In2GaAlN4 [Amm2], +1% uniaxial strain along [100] by r2SCAN meta-GGA => median energy of the optical transitions 6.626 eV, energy relative to the unstrained cell 0.828 meV/atom, uniaxial stress, positive in tension 2.152 GPa
LiAgBa2Te2F2 [P-4m2], shear strain of +6.75% between the [001] and [100] directions by r2SCAN meta-GGA => median energy of the optical transitions 5.326 eV, energy relative to the unstrained cell 10.12 meV/atom, shear stress 1.925 GPa
NaHO [P4/nmm] by r²SCAN+D3(BJ) => median energy of the optical transitions 11.91 eV
Al2SeSCl2 [Pm], +1.2% axial strain in the [010] direction by TASK => median energy of the optical transitions 9.654 eV
SnIn2ZnSb4 [Fmm2] by HSEsol => median energy of the optical transitions 3.082 eV
rock-salt SnTe [Fm-3m] by mBJ => median energy of the optical transitions 1.564 eV
ordered Sn0.5Ge0.5O [Pc], under biaxial strain of -0.5% in the (010) plane by rev-vdW-DF2 => median energy of the optical transitions 4.662 eV, energy relative to the unstrained cell 0.249 meV/atom, mean in-plane stress, positive in tension -0.241 GPa
WTeO6 [R-3] by SCAN => median energy of the optical transitions 5.561 eV
Nb2O5 [Pnma] by r2SCAN meta-GGA => median energy of the optical transitions 7.255 eV
Cu2InBSe4 [Fmm2] by HSE06 hybrid DFT => median energy of the optical transitions 5.068 eV
SbF3 [P63/mmc] by HSE06+BSE => median energy of the optical transitions 6.287 eV
Mg2InSbO6 [R3], +2% uniaxial strain along [0001], other dimensions held by r2SCAN meta-GGA => median energy of the optical transitions 9.623 eV, energy relative to the unstrained cell 3.398 meV/atom, uniaxial stress, positive in tension 5.313 GPa